First-principles data

amorphous SiO2 surface bearing 4.1 OH per square nanometre, etch step (*O)3Si(OH) + HF(g) + H2O(g) → (*O)2SiF(OH) + *OH + H2O(g) (HF breaking the Si-O back bond, with H2O as the proton's relay), site with one Si atom initially bonded to four O atoms (1.60, 1.63, 1.64, 1.64 Å), 1.45 nm² surface cell; ωB97M-V//r²SCAN+rVV10 with a CCSD(T) cluster correction (remark: r2SCAN+rVV10 missed its lab check on barriers; a higher saddle may lie on the way; one patch of a glass that a learned potential made; one site of one small amorphous model; the surface is metastable, as it has a lower form); Ea from the adsorbed state 1.09 eV; ΔETS (relative to the separated reactants) -0.09 eV; ETS − E_products(ads) 0.51 eV
otherwise clean InN(11-20), reaction C2H5* + H* → C2H6(g) (recombinative desorption) at two bonded surface atoms (In-C2H5 and N-H), 1.40 nm² cell; r²SCAN+rVV10 (remark: this method missed its lab check on barriers); activation energy 1.75 eV; activation energy of the reverse reaction starting from an intermediate 1.55 eV
F-covered Si(110) with one adatom bound to each topmost Si, etch step F2(g) → F (on the site's neighbour Si) + F (on the site's own Si), with the surface's Si-Si parted (the first reaction of F2 near the Si-Si back bond of (*Si)(*SiF)2SiF), 1.25 nm² supercell; RPBE//r²SCAN+rVV10 (remark: r2SCAN+rVV10 missed its lab check on barriers; another bond may react more easily); Ea (from the adsorbed state) 0.19 eV; ΔETS vs. isolated reactants 0.31 eV; back-reaction barrier 5.87 eV; overall reaction barrier, taken as the greatest climb from any state to one after it 0.31 eV
LaCl3(10-10), ligand transfer Cl* + HI → I* + HCl, which hands I to a top La atom (originally bonded to 8 Cl), surface unit cell of 1.96 nm²; rev-vdW-DF2//r²SCAN+rVV10 (remark: r2SCAN+rVV10 missed its lab check on barriers; a lower path may exist; the saddle covers only part of the step; the saddle may be that of another motion); Ea from the adsorbed state 0.70 eV; ΔETS (relative to the separated reactants) 0.30 eV; ETS − E_products(ads) 0.43 eV; largest cumulative energy rise from any state to a later one on the reaction and desorption pathway 0.70 eV
chlorinated (110) surface of rutile TiO2 bearing 2.6 Cl/nm² at terminal sites and 2.6 Cl/nm² at bridging sites, etch step *TiCl2 + HF(g) → *TiCl2-F + H (on 1 O), where F is shared with Ti (HF splitting its H-F bond), initial bonds (Å) of one Ti at the site: O 1.83, O 1.84, O 1.96, O 2.01, Cl 2.47, Cl 2.50, cell area (nm²): 1.15; RPBE//r²SCAN+rVV10 (remark: not checked against measurements; a higher saddle may lie on the way; includes the strain of a crowded layer; sensitive to the slab's thickness; the saddle covers only a later part of the step); Ea from the adsorbed state 1.11 eV; ΔETS (relative to the separated reactants) 0.88 eV
β-Si3N4(0001) surface with 6.0 NH2 groups and 6.0 NH groups per nm², etch step (*N)2(*NH)ZrF + HF(g) + H2O(g) → (*N)2ZrF2···*NH2 + H2O(g) (HF adding across the Zr-N back bond (to *NH), with H2O as the proton's relay; Zr in place of the reacting Si atom; the site also has a dative bond to *NH), 1.50 nm² supercell; r²SCAN+rVV10 (remark: this method missed its lab check on barriers; a proton is already shared or passed in the adsorbed state); Ea (from the adsorbed state) 0.51 eV
GeSe (amorphous), reaction Ge-Ge + H2S → Ge-SH + H-Ge of one molecule with one Ge-Ge bond, representative site, bond length 2.72 Å, first shell of attacked Ge: 2 Se + 1 Ge, first shell of leaving Ge: 2 Se + 2 Ge at 114°, 115°, 127° to the bond; r²SCAN+rVV10 (remark: barely checked against measurements; a learned potential made the glass; other bonds change too; probably about 0.2 eV too low, to judge by coupled cluster on molecules); E_act with respect to the molecule's most favorable state next to the bond 0.29 eV
wurtzite-phase ZnO(0001) ALD starting surface with 5.6 bridging hydroxyls (OH) per nm², reaction O-H* + O-InMe2* → (O)2InMe* + CH4 (later ligand exchange; following O-H* + InMe3 → O-InMe2* + CH4; the grafted In is bonded to one O and one OH of the surface), surface cell area 1.08 nm²; RPBE//r²SCAN+rVV10 (remark: r2SCAN+rVV10 missed its lab check on barriers; may be largely strain; the polar slab has an unscreened field); Ea from an intermediate 1.18 eV; reverse activation barrier, largest minimum-to-saddle rise 0.86 eV
Ta2O5 (amorphous), reaction Ta-O + CH3OH → Ta-OCH3 + H-O of one molecule with one Ta-O bond, at the bond site of the lowest-energy saddle point identified; PBE0-D3(BJ) on r²SCAN+rVV10 geometries (remark: barely checked against measurements; a learned potential made the glass; probably about 0.2 eV too low, to judge by coupled cluster on molecules; the search is unsure in glasses with a metal; the attacked bond doesn't fully break); E_act with respect to the molecule's most favorable state next to the bond 0.36 eV
Ge(111), with one H on each top Ge atom, reaction Ge-H* + WF6 → Ge-WF5* + HF (ligand exchange on a hydrogen-ended surface), 1.25 nm² cell; RPBE//r²SCAN+rVV10 (remark: not checked against measurements); Ea from the adsorbed state 2.14 eV; energy of the transition state above the separated reactants 2.22 eV; barrier for the back reaction of the adsorbed products 0.54 eV; max(Ej − Ei) over all states i and later states j of the reaction path, including the desorbed state 2.22 eV
adsorbate-free GaSb(110), etch step (*Cl)(*SbH)GaCl2 → the surface without it + GaCl3(g) (GaCl3 leaving; once the site has reacted with 3 HCl), surface unit cell of 1.58 nm²; ωB97M-V//r²SCAN+rVV10 (remark: not checked against measurements; no saddle was found); activation energy 1.45 eV
amorphous Si2N2O with 1.7 NH2, 3.4 OH and 3.4 NH per nm², etch step (*NH)2(*O)Si(OH) + HF(g) + HF(g) → (*NH)2SiF(OH) + *OH + HF(g) (HF breaking the Si-O back bond, with a second HF as the proton's relay), at the Si that starts bonded to O at 1.62, O at 1.66, N at 1.70 and N at 1.73 Å, whose 1.66 Å bond breaks, 1.18 nm² cell; r²SCAN+rVV10 (remark: this method missed its lab check on barriers; a higher saddle may lie on the way; a lower path may exist; its edge-sharing tetrahedra may be unusually reactive; one patch of a glass that a learned potential made; one site of one small amorphous model; the surface is metastable, as it has a lower form); Ea (from the adsorbed state) 2.60 eV; ΔETS vs. isolated reactants 0.87 eV; transition-state energy relative to the adsorbed products 2.04 eV